Calculated properties

Task: estimate the r2SCAN result for Fe5Pb (space group P-3m1).
Answer: calculated density 9.705 g/cm^3, ⟨dNN⟩ 2.467 Å, a 4.210 Å, lattice constant c 5.422 Å and mean distance d_avg of the 8 nearest atoms from the Pb site 2.716 Å

Task: estimate the PBEsol result for F6InNaSn (space group P312).
Answer: calculated density 3.828 g/cm^3, ⟨dNN⟩ 2.106 Å, a 5.832 Å, lattice constant c 5.456 Å and mean distance d_avg of the 6 nearest atoms from the Sn site 1.988 Å